Hg3 I4 Te1 [Cc]; HSE; calculated Eg (direct): 2.45 eV; bandgap calculated with spin–orbit coupling (SOC): 2.17 eV